| Formula | Space group | System | Method | Remark | Result |
|---|---|---|---|---|---|
| (001)-oriented AuAg$_{2}$Sn$_{4}$ surface | #12 | t$_{film}$ = 11.0 Å | r²SCAN | doubtful | electronic density of states near the Fermi level (within about 0.2 eV) 0.380 states/eV per atom |
| MgIn$_{2}$Ga | #119 | - | GGA-PBEsol | without LO-TO splitting | ω$_{max}$(Γ) 181 1/cm |
| (010)-oriented Cd$_{3}$S$_{2}$Te surface | #44 | t$_{film}$ = 19.3 Å | r2SCAN+D3(BJ)-ATM+SOC | - | electron affinity (EA) 4.25 eV |
| BeAg2SnS4 | I-4, No. 82 | - | r²SCAN | - | a 5.735 Å; unit-cell edge length c 10.32 Å |
| (100)-oriented Hg$_{4}$ZnSe$_{2}$Te$_{3}$ surface | #44 | t$_{film}$ = 8.9 Å | r2SCAN+D3(BJ) | doubtful: it includes the strain energy of another functional's geometry | E$_{surf}$ 0.27 J m-2 |
| Ga2SnI6 | R3 | sheet, 4 layers | r2SCAN+D3(BJ) | - | m$_{h}$* (harmonic average over directions) 5.514 m0 |
| MoO$_{2}$Cl$_{2}$ (molybdenum dioxydichloride) | - | two-dimensional crystal | HLE16 | - | electron affinity (EA) 7.77 eV |
| Li$_{2}$MgTiO$_{4}$ | #119 | - | MACE-MPA-0 (machine-learned potential) | - | lowest zone-center optical phonon frequency (negative if imaginary) -165.7 1/cm |
| (001)-oriented Pt$_{5}$Ni$_{4}$ surface | #12 | t$_{film}$ = 7.6 Å | r²SCAN | - | net magnetic moment μ 0.60 μ_B/atom |
| ScBi$_{4}$SbTe$_{9}$ | #8 | Ge$_\text{Bi}$ (site 3 of 4), substituted fraction x = 1/12 | r2SCAN+rVV10+SOC | doubtful: it includes the strain energy of another functional's geometry | ΔE$_{sub}$ 0.62 eV |
| CN2Ta2W | #156 | Ta_W⁰ center, 24-atom supercell, referenced to the pure elements | r²SCAN | - | defect formation energy -0.96 eV |
| Sc$_{2}$FeAg | #123 | neutral Ag$_\text{Sc}$, 32 atoms/cell | OFR2 | - | electronic density of states near the Fermi level (within about 0.4 eV) 0.588 states/eV per atom |
| Ti$_{3}$Ge | #139 | Sn$_\text{Ge}$, substituted fraction x = 1/9 | HSE | - | ΔE$_{sub}$ 0.59 eV |
| ScCoAl$_{5}$ | #123 | - | HSE | - | electronic density of states near the Fermi level (within about 0.4 eV) 0.252 states/eV per atom |
| Pt2NiCuAl6 | P3m1 | - | HSE | - | electronic density of states near the Fermi level (within about 0.4 eV) 0.171 states/eV per atom |
| Ta$_{3}$NbTi$_{2}$C$_{6}$ | #156 | Mn$_\text{Ti}$ (site 1 of 2), substituted fraction x = 1/8 | AM05 | - | electronic density of states near the Fermi level (within about 0.4 eV) 0.340 states/eV per atom; spin polarization near E$_{F}$ -2.44 %; net spin magnetisation per cell 1.561 μ_B; maximum local spin moment 1.853 μ_B |
| (110)-oriented MnRhCoGa surface | #216 | t$_{film}$ = 4.1 Å | r²SCAN | - | electronic density of states near the Fermi level (within about 0.2 eV) 0.555 states/eV per atom; spin polarization near E$_{F}$ -16.96 %; maximum local spin moment 4.210 μ_B |
| AgBi$_{2}$O$_{3}$F | #11 | - | HSE | - | theoretical widest gap in the density of states around E$_{F}$ 2.616 eV; theoretical highest occupied to lowest unoccupied eigenvalue gap 2.616 eV |
| Fe$_{3}$GeTe$_{2}$ (FGT) | #194 | neutral V$_\text{Fe}$ (10-fold site), 36 atoms/cell | N12 | - | electronic density of states near the Fermi level (within about 0.4 eV) 0.910 states/eV per atom; spin polarization near E$_{F}$ -25.12 %; net spin magnetisation per cell 33.14 μ_B; maximum local spin moment 2.474 μ_B |
| Fe2Co3 | I4/mmm | neutral Fe-on-Co antisite (8-fold site), 25-atom cell | HISS | - | electronic density of states near the Fermi level (within about 0.4 eV) 0.190 states/eV per atom; spin polarization near E$_{F}$ 8.26 %; net spin magnetisation per cell 58.26 μ_B; maximum local spin moment 3.280 μ_B |
| (11$\bar{2}$0)-oriented SrAg$_{2}$Zn surface | #166 | t$_{film}$ = 6.8 Å | BEEF-vdW | - | electronic density of states near the Fermi level (within about 0.2 eV) 0.463 states/eV per atom |
| GeSiO4 | I41md | neutral H interstitial, 48-atom cell, from the pure elements | optB88-vdW | doubtful: it includes the strain energy of another functional's geometry | defect formation energy 3.27 eV |
| AgInP$_{2}$Se$_{6}$ | #163 | two-dimensional crystal, 1-layer slab | r2SCAN+D3(BJ) | - | cleaving energy 0.30 J m-2 |
| Hf2NiSi3 | Fmmm | neutral Si-on-Ni antisite, 36-atom cell, from the pure elements | PET-OMat-S (machine-learned potential) | - | defect formation energy 2.94 eV |
| V4AlC2P | P-6m2 | - | PBEsol+DMFT | - | largest long-lived d-shell local moment in the paramagnetic state 0.107 μ_B; largest unscreened (instantaneous) d-shell local moment 1.779 μ_B; quasi-particle mass in units of the bare band mass 1.196 |
| H2FePO5 | C2/c | N substituting for O (next to 2 H), 3.33% N | TASK | not the ground state | theoretical highest occupied to lowest unoccupied eigenvalue gap 0.488 eV |
| YMoN3 | Ama2 | (100) surface, 7.4 Å film | r2SCAN+SOC | doubtful: it includes the strain energy of another functional's geometry | E$_{surf}$ 1.30 J m-2 |
| (110)-oriented RhCoZnAl surface | #216 | t$_{film}$ = 6.2 Å | GGA-PBEsol | doubtful | electronic density of states near the Fermi level (within about 0.2 eV) 0.971 states/eV per atom; spin polarization near E$_{F}$ -49.41 % |
| (100)-oriented CuIn surface | #87 | t$_{film}$ = 9.4 Å | r²SCAN | - | work function Φ 4.16 eV |
| Ba$_{2}$Rh | #164 | - | mBEEF | - | electronic density of states near the Fermi level (within about 0.2 eV) 0.684 states/eV per atom; average Fermi velocity 4.279 10⁵ m/s |
| Ba3Sc2WO9 | P-3m1 | neutral O vacancy (next to 1 W), 30-atom cell | r²SCAN | - | net spin magnetisation per cell 0.000 μ_B |
| ZrW2MoS8 | Cm | neutral W vacancy, 24-atom cell, from the pure elements | HSE06+D3(BJ) | doubtful: it includes the strain energy of another functional's geometry | defect formation energy 6.69 eV |